Calculations on TlGdMnSe₃ in Cmcm, #63 with r2SCAN+rVV10 yield a modulus of the Gd atomic spin moment with SO coupling of 6.96 μB and a modulus of the Mn atomic spin moment with SO coupling of 4.10 μB.
Calculations on Ba₈Zn₂Ga in C2/m, #12 with r²SCAN yield an electronic density of states at the Fermi level N(EF) of 0.94 per eV per atom.